Calculated properties

According to PBE, Hf2Ge (hafnium germanide) in #140 has a volume of 19 Å³/atom.
At the LDA (VWN) level, the Pt-Ni-Al compound PtNiAl3 in #156 shows a density of states within about 0.2 eV of the Fermi level of 0.207 states/eV per atom.
According to optB88-vdW, SnGeSSe in #160 has a mean electron mass of 0.18 m_e.
According to PBEsol, NbMo2 in I4/mmm has an energy of formation of -0.1 eV/atom.